Computed values

We ran DFT (PBEsol) on In3Cd7O2 in Cmmm and found that its density of states within about 0.4 eV of the Fermi level is 0.294 states/eV per atom.
When Zr5Hf2C3N4 in R3m (P = 4 GPa) is calculated with DFT (PBEsol), the volume is 12 Å³/atom.